Computed values

DFT (PBEsol) gives the [-12-10] step on the (10-10) surface of Ru (P6_3/mmc) (unreconstructed, terrace ending in a close pair of planes, one layer high, from the vicinal (30-31) surface with terraces 12.7 Å wide, lowest-energy edge termination in PBEsol, whose least coordinated atom is Ru with 8 neighbours) (remark: such dipoles came out smaller than the few measured ones) a step-induced dipole moment μ per edge repeat (μ > 0 lowers the work function) of -0.031 D. r²SCAN+rVV10 on rescaled PBEsol geometries predicts that the step along [1-10] on the (110) surface of Mo (Im-3m) (unreconstructed, one layer high, from the vicinal (7 7 -2) surface with terraces 10.9 Å wide) (remark: such dipoles came out smaller than the few measured ones) has a step-induced dipole moment μ per edge repeat (μ > 0 lowers the work function) of 0.385 D. DFT (PBEsol) predicts that a step running parallel to [010] on Al-terminated (100) terraces of AlRu (Pm-3m) (unreconstructed, one layer high, from the vicinal (201) surface with terraces 6.0 Å wide, lowest-energy edge termination in PBEsol at midway chemical potentials, whose least coordinated atom is Al with 6 neighbours, with 0.5 more Al atoms per period than the crystal and its terraces would have) (remark: such dipoles came out smaller than the few measured ones) has a step-induced dipole moment μ per edge repeat (μ > 0 lowers the work function) of -0.388 D. RPBE on rescaled PBEsol geometries predicts that the A step (close-packed, with a square microfacet) on the N-ended (111) surface of TiN (Fm-3m) (unreconstructed, one layer high, from the vicinal (223) surface with terraces 12.0 Å wide, lowest-energy edge termination in PBEsol at midway chemical potentials, whose least coordinated atom is N with 3 neighbours, with 0.33 fewer N atoms per period than the crystal and its terraces would have) (remark: such dipoles came out smaller than the few measured ones) has a step-induced dipole moment μ per edge repeat (μ > 0 lowers the work function) of 1.023 D.